First-principles data

hybrid DFT (HSE06) gives a neutral vanadium-on-Hf antisite defect (site 2 of 2) in rhombohedral C5Hf4V (R-3m) (30-atom host supercell, chemical potentials taken from the elemental phases) (remark: doubtful: it includes the strain energy of another functional's geometry) an energy of formation of 1.8 eV.

MS0 gives a neutral Hg-on-S antisite (next to 2 Hg) in CdHg5S6 (P1) (24-atom cell, from the pure elements) (remark: doubtful: it includes the strain energy of another functional's geometry) an energy of formation of 1.6 eV.

DFT (PBEsol) predicts that a neutral C monovacancy (VC) (site 1 of 3) in a sheet of copper(II) tetracyanoborate (CuB2C8N8) (19-atom host supercell, chemical potentials taken from the elemental phases) has an energy of formation of 2.4 eV.

hybrid DFT (HSE06) gives a neutral Te vacancy (site 5 of 5) in WMo3Se3Te5 (P1) (24-atom cell, from the pure elements) (remark: doubtful: it includes the strain energy of another functional's geometry) an energy of formation of 2.8 eV.

DFT (r2SCAN) predicts that a neutral In monovacancy (VIn) (site 4 of 5) in trigonal AlAs6In5 (P3m1) (36-atom host supercell, chemical potentials taken from the elemental phases) has an energy of formation of 3.8 eV.

DFT (r2SCAN) predicts that a neutral P monovacancy (VP) in monoclinic BaO8P2Th (C2/c) (48-atom host supercell, chemical potentials taken from the elemental phases) (remark: doubtful: the cell isn't fully relaxed) has an energy of formation of 12.9 eV.

DFT (PBEsol) gives a neutral Nb monovacancy (VNb) in rhombohedral Hf3N5NbTi (R3m) (40-atom host supercell, chemical potentials taken from the elemental phases) (remark: doubtful) an energy of formation of 1.5 eV.

DFT (PBEsol) predicts that a neutral Si monovacancy (VSi) (next to 2 Ge and 2 Si) in tetragonal GeSi4Sn (I-4m2) (30-atom host supercell, chemical potentials taken from the elemental phases) has an energy of formation of 2.8 eV.

DFT (r2SCAN) predicts that a neutral P monovacancy (VP) in tetragonal Fe4P2Zr (P4_2/mnm) (28-atom host supercell, chemical potentials taken from the elemental phases) has an energy of formation of 3.3 eV.

MS-B86bl predicts that a neutral H interstitial in TiPtSe3Te (P3m1) (24-atom cell, from the pure elements) (remark: doubtful: it includes the strain energy of another functional's geometry) has an energy of formation of 1.0 eV.

DFT (r2SCAN) predicts that a neutral Al self-interstitial (Al_i) in orthorhombic AlLa2Pt4Si3 (C222) (30-atom host supercell, chemical potentials taken from the elemental phases) has an energy of formation of 1.8 eV.

r2SCAN+D3(BJ) predicts that a neutral Cu self-interstitial (Cu_i) in rhombohedral copper indium telluride (CuInTe2) (R3m) (28-atom host supercell, chemical potentials taken from the elemental phases) (remark: doubtful: it includes the strain energy of another functional's geometry) has an energy of formation of 1.0 eV.

DFT (r2SCAN) predicts that a neutral Ti vacancy in Hf5ZrTi2N4 (P1) (36-atom cell, from the pure elements) has an energy of formation of 3.7 eV.

rVV10 gives a neutral S vacancy (site 1 of 4) in Zr2NbMoS8 (Imm2) (24-atom cell, from the pure elements) an energy of formation of 2.8 eV.

DFT (PBEsol) gives a neutral C interstitial in La9In3N2 (P-3m1) (28-atom cell, from the pure elements) an energy of formation of -0.8 eV.

SCAN predicts that a neutral Ge monovacancy (VGe) (site 2 of 7) in monoclinic ordered Sn0.375Ge0.4375Si0.1875 (Pm) (32-atom host supercell, chemical potentials taken from the elemental phases) (remark: doubtful: it includes the strain energy of another functional's geometry) has an energy of formation of 1.8 eV.

DFT (PBEsol) gives a neutral Ge monovacancy (VGe) (next to 2 C) in monoclinic CGe2 (P2_1) (supercell of 24 atoms, under germanium-rich conditions) an energy of formation of 1.2 eV.

hybrid DFT (HSE06) gives a neutral Hf-on-Nb antisite defect (HfNb) in trigonal HfNbTa (P3m1) (27-atom host supercell, chemical potentials taken from the elemental phases) (remark: doubtful: it includes the strain energy of another functional's geometry) an energy of formation of 0.2 eV.

AM05 gives a neutral Zn self-interstitial (Zn_i) in orthorhombic Ba3Si4Zn4 (Immm) (33-atom host supercell, chemical potentials taken from the elemental phases) (remark: doubtful: it includes the strain energy of another functional's geometry) an energy of formation of 1.3 eV.

PET-OMat-S (machine-learned potential) predicts that a neutral Sb-on-S antisite defect (SbS) (next to 2 Sb and 1 Y) in monoclinic K2S4SbY (P2/m) (32-atom host supercell, chemical potentials taken from the elemental phases) has an energy of formation of 2.7 eV.

DFT (PBEsol) predicts that a neutral Cu vacancy in CuSO4 (Pnma) (48-atom cell, from the pure elements) (remark: not the ground state; doubtful) has an energy of formation of 2.5 eV.

r2SCAN+SOC predicts that a neutral Pt monovacancy (VPt) in tetragonal HfPtRhZn (I-4m2) (32-atom host supercell, chemical potentials taken from the elemental phases) (remark: doubtful: it includes the strain energy of another functional's geometry) has an energy of formation of 3.1 eV.

DFT (PBEsol) predicts that a neutral Al monovacancy (VAl) (14-fold site) in monoclinic Ag4Al8Y (C2/m) (26-atom host supercell, chemical potentials taken from the elemental phases) has an energy of formation of 0.6 eV.

r2SCAN+D3(BJ) predicts that a neutral Nb-on-Ti antisite defect (NbTi) in triclinic C3Nb2Ti2 (P-1) (28-atom host supercell, chemical potentials taken from the elemental phases) has an energy of formation of 0.4 eV.